Calculated properties

r²SCAN+D3(BJ) predicts that a neutral Sn vacancy (VSn) (site 1 of 3) in tetragonal Sr2Pd3InSn4 (P-4m2) (30-site supercell, all Δμ = 0 relative to the elemental phases) has a formation energy of 1.90 eV.

DFT (PBEsol) gives monoclinic MgAg2SnSe4 (C2) a median energy of the optical transitions of 3.389 eV.

HSE06 hybrid DFT predicts that tetragonal SrCa2Pd2 (P4/mbm) has a theoretical band gap of 0.00 eV.

r2SCAN meta-GGA gives orthorhombic In2AlNP2(010) surface (Imm2) (5.9 Å thick film) an electron affinity of 4.41 eV.